{"formula": "α-cristobalite SiO2(101) surface with 4.9 single silanol groups/nm²", "case": "reaction La-O-H* + Sn(NMe2)4 → La-O-Sn(NMe2)3* + HNMe2 (next cycle's ligand exchange; following O-H* + LaCp3 → O-La(C5H5)2* + CpH and then O-La(C5H5)2* + H2O → O-La(C5H5)(OH)* + CpH and then O-La(C5H5)(OH)* + H2O → O-La(OH)2* + CpH; the grafted La is bonded to two O and two OH of the surface), periodic cell with a 1.63 nm² cross section", "xc": "RPBE//r2SCAN+rVV10", "remark": "not checked against measurements; the reference surface relaxed to a lower form; the starting fragment isn't quite the equation's", "reactant adsorption energy (negative if bound) [eV]": 0.19, "ΔE_rxn (separated reactants → separated products) [eV]": -0.40, "ΔE (separated reactants → adsorbed products, before desorption) [eV]": -0.12, "energy of desorption of the volatile reaction product [eV]": -0.28}